Simulation summary

[HSE06-D3(BJ)//r2SCAN+rVV10] amorphous Si3N4 with 4.3 NH2 and 4.3 NH per nm², reaction [C5H7O2]* + Hf(NEtMe)4 → NEtMe* + [C5H7O2]Hf(NEtMe)3 (Hf(NEtMe)4 = tetrakis(ethylmethylamido)hafnium) at a full inhibitor layer of acetylacetone (enol) (bound by Hacac + NH2* → C5H7O2* + NH3; 3.4 per nm²), 1.16 nm² cell (remark: not checked against measurements; from a constrained structure, not a true saddle; its edge-sharing tetrahedra may be unusually reactive; one patch of a glass that a learned potential made; other bonds change too; the slab has a lower form): transition-state level, with the zero of energy at the separated reactants = 5.47 eV, surface reaction barrier starting from the adsorbed state = 6.25 eV
[ωB97M-V//r2SCAN+rVV10] amorphous SiO2 surface with an OH density of 4.1 nm⁻², reaction OH* + imidazole → N2C3H3* + H2O, 1.45 nm² supercell (remark: r2SCAN+rVV10 missed its lab check on barriers; one patch of a glass that a learned potential made; the reference surface relaxed to a lower form; the slab has a lower form): transition-state level, with the zero of energy at the separated reactants = 0.91 eV
[HSE06-D3(BJ)//r2SCAN+rVV10] amorphous Al2O3 surface with an OH density of 7.2 nm⁻², reaction O-[C4H12NSi]* + MoCp2H2 → O-MoH(C5H5)2* + [C4H12NSi]H (MoCp2H2 = bis(cyclopentadienyl)dihydridomolybdenum) at a full inhibitor layer of bis(dimethylamino)dimethylsilane (bound by SiMe2(NMe2)2 + H* → SiC4H12N* + C2H7N; 1.8 per nm²), 1.11 nm² supercell (remark: not checked against measurements; from a constrained structure, not a true saddle; one patch of a glass that a learned potential made; the slab has a lower form; the true top may be higher): transition-state level, with the zero of energy at the separated reactants = 2.34 eV, surface reaction barrier starting from the adsorbed state = 2.98 eV
[r2SCAN+rVV10] clean (110) facet of W, reaction [C2H3O2]* + MoF6 → F* + [C2H3O2]MoF5* at a full inhibitor layer of acetic acid (bound by AcOH → C2H3O2* + ½ H2; 7.4 per nm²), less one molecule per cell,, 1.48 nm² supercell (remark: not checked against measurements; from a constrained structure, not a true saddle; its electronic state is in doubt): transition-state level, with the zero of energy at the separated reactants = 0.70 eV
[optB88-vdW//r2SCAN+rVV10] clean (111) facet of Cu, reaction [C6H6N]* + HfCp2Cl2 → Cl* + [C6H6N]Hf(C5H5)2Cl (HfCp2Cl2 = dichlorobis(cyclopentadienyl)hafnium) at a full inhibitor layer of aniline (bound by aniline → C6H6N* + ½ H2; 5.4 per nm²), less one molecule per cell,, 1.48 nm² supercell (remark: not checked against measurements; a surface atom is drawn up, over an unknown barrier; an inhibitor lifts off the surface, over an unknown barrier; an unconfirmed saddle): transition-state level, with the zero of energy at the separated reactants = 1.40 eV, surface reaction barrier starting from the adsorbed state = 2.23 eV
[optB88-vdW//r2SCAN+rVV10] clean (0001) facet of Ru, reaction HfCp(NMe2)3 → Hf(C5H5)(NMe2)2* + NMe2* (HfCp(NMe2)3 = (cyclopentadienyl)tris(dimethylamido)hafnium) at a full inhibitor layer of pivalic acid (bound by tBuCOOH → C5H9O2* + ½ H2; 3.8 per nm²), 1.57 nm² supercell (remark: not checked against measurements; from a constrained structure, not a true saddle; the inhibitors move aside, over an unknown barrier): transition-state level, with the zero of energy at the separated reactants = 4.23 eV, surface reaction barrier starting from the adsorbed state = 5.06 eV, ΔE_TS, inhibited minus uninhibited surface, each at its best site = 5.94 eV
[HSE06-D3(BJ)//r2SCAN+rVV10] amorphous HfO2 surface with an OH density of 6.7 nm⁻², reaction [C2H5O]* + MoCl5 → Cl* + [C2H5O]MoCl4 at a full inhibitor layer of ethanol (bound by EtOH + OH* → C2H5O* + H2O; 5.9 per nm²), less one molecule per cell,, 1.19 nm² supercell (remark: not checked against measurements; a structure isn't fully relaxed; from a constrained structure, not a true saddle; one patch of a glass that a learned potential made; the top may be a constrained point on the way into the layer): transition-state level, with the zero of energy at the separated reactants = -0.28 eV
[PBE0-D3(BJ) on r2SCAN+rVV10 geometries] Zn2SiO4 (amorphous), reaction Si-O + HF → Si-F + H-O of one molecule with one Si-O bond, 2 typical bonds, averaged (remark: barely checked against measurements; a learned potential made the glass; probably about 0.2 eV too low, to judge by coupled cluster on molecules; the search is unsure in glasses with a metal; many such bonds gave no path; the molecule may have easier ways to react; at some sites a higher saddle may lie on the way): relative TS energy ΔE_TS (w.r.t. the gas-phase reactant and guest-free glass) = 1.24 eV
[r2SCAN+rVV10] TiN(100) (clean surface), reaction [C4H11O3Si]* + Ru(tmm)(CO)3 → [C4H11O3Si]Ru(tmm)(CO)2* + CO (Ru(tmm)(CO)3 = tricarbonyl(trimethylenemethane)ruthenium) at a full inhibitor layer of butyltrihydroxysilane (bound by Si(nBu)(OH)3 → SiC4H11O3* + ½ H2; 5.6 per nm²), less one molecule per cell,, 1.78 nm² supercell (remark: not checked against measurements; from a constrained structure, not a true saddle): transition-state level, with the zero of energy at the separated reactants = 3.35 eV, surface reaction barrier starting from the adsorbed state = 4.01 eV
[r2SCAN on r2SCAN+rVV10 geometries] GeO2 (amorphous), reaction Ge-O + HF → Ge-F + H-O of one molecule with one Ge-O bond, at one 1.76 Å bond picked as typical, with the attacked Ge bonded to O at 1.75, O at 1.76, O at 1.77 and O at 1.77 Å, and the leaving O to 2 Ge at an angle of 126° to the bond (remark: barely checked against measurements; a learned potential made the glass; probably about 0.2 eV too low, to judge by coupled cluster on molecules; the attacked bond doesn't fully break): relative TS energy ΔE_TS (w.r.t. the gas-phase reactant and guest-free glass) = 0.56 eV, E_a (from the molecule's lowest state next to the bond) = 1.02 eV